DFT results

compound  symmetry  system  theory  average volume per atom [Å3/atom]
Mn2Co21B6  Fm-3m  at 6 GPa  DFT (PBEsol)  9
aluminum tin oxide (Al2SnO5)  Pnnm  -  DFT (PBEsol)  13
intermetallic Hf4MoGa  P4/mcc  -  DFT (PBEsol)  19
intermetallic WNi4Al3  I4/mmm  +2% uniaxial strain along [001]  r2SCAN+rVV10  12
ordered Nb3Al0.5Ga0.5  P-4m2  -  SevenNet-0 (machine-learned potential)  18
scandium titanium arsenide (ScTi2As)  Cmcm  -  DFT (PBEsol)  17
HgZnSeTe  Pmn21  -  Stillinger-Weber (force field)  28
La4Sc4Ge4CN  Cmmm  +0.8% uniaxial strain along [100]  DFT (r2SCAN)  23